First-principles data

Formula, Space group, Case, Functional, Remark, Result
Ti4RhAg, -, "(110) film, about 8 Å thick, with Ir for the outermost Rh", HSE, -, "near-Fermi-level density of states (DOS, window half-width ≈ 0.2 eV) 0.551 states/eV per atom; degree of spin polarisation around EF -4.97 %; largest atomic spin magnetic moment 1.336 Bohr magnetons"
Ti8CdCu3, "C2/m, monoclinic", -, r²SCAN, -, mean atomic volume 16.0 Å³ per atom
Y2SnN(10-10) surface, "P63/mmc, hexagonal", 15.1 Å thick, DFT-LDA, -, vacuum work function 3.40 eV
LiLaSn2, Cmcm, "(100) surface, 11.3 Å film", HSE03, doubtful: it includes the strain energy of another functional's geometry, surface energy γ 0.81 J m⁻²
Mn2AuS4, "Fd-3m, cubic", "Bi_Au, on 1 of 4 sublattice sites", r²SCAN, doubtful: it includes the strain energy of another functional's geometry, ΔE_sub 1.41 eV
Mg2SeIBr, "C2/m, monoclinic", -, PET-OMAD-S+D3(BJ) (machine-learned potential), -, compression modulus 31 GPa
CaPd2PAs, I4mm, "Sn substituting for As, 1 in 9", AM05, doubtful: it includes the strain energy of another functional's geometry, ΔE_sub 0.50 eV
Hg3Se2Te, Cc, -, GGA-PBEsol, -, mean atomic volume 30.6 Å³ per atom
Zn8Se4TeS3, "R3m, rhombohedral", -, HSE, -, density ρ 4.878 g/cm^3; average distance from each atom to its closest neighbor 2.411 Å; unit-cell edge length a 7.996 Å; lattice parameter c 19.60 Å; average bond length from Te to its 4 closest atoms 2.574 Å; average bond length from S to its 4 closest atoms 2.391 Å
Zn6S5Se(1 0 0) surface, "C2, monoclinic", 11.5 Å thick, r²SCAN, -, valence band maximum below the vacuum level 6.19 eV
Ba3Ti2PbO9, "Amm2, orthorhombic", "V_Ba[0] (site 2 of 2), supercell of 30 atoms", HISS, -, calculated maximum gap around the Fermi energy 0.806 eV; calculated occupied-unoccupied gap 0.420 eV; total magnetic moment per cell 2 Bohr magnetons; largest atomic spin magnetic moment 0.755 Bohr magnetons
Ta3V7Ge6, "P-62m, hexagonal", "Ta_V[0] (5-fold site), 32-atom supercell, referenced to the pure elements", rMS-RPBEl, doubtful: it includes the strain energy of another functional's geometry, defect formation energy -0.07 eV
Y8Al, "I4/mmm, tetragonal", -, GGA-PBEsol, -, mean atomic volume 28.9 Å³ per atom
NbVRu2, P4/mmm, "(110) surface, 8.2 Å film", r²SCAN, -, average distance from each atom to its closest neighbor 2.550 Å; extent of the slab's atomic coordinates along the surface normal 6.330 Å; shortest interatomic contact 2.437 Å
Hf2Zr3S7Se3, Cm, "sheet, 1 layer", rVV10, -, energy of cleavage 0.37 J m⁻²
Ti2Rh, "I4/mmm, tetragonal", "Sr_Rh, on 1 of 9 sublattice sites", HSE, -, ΔE_sub 7.15 eV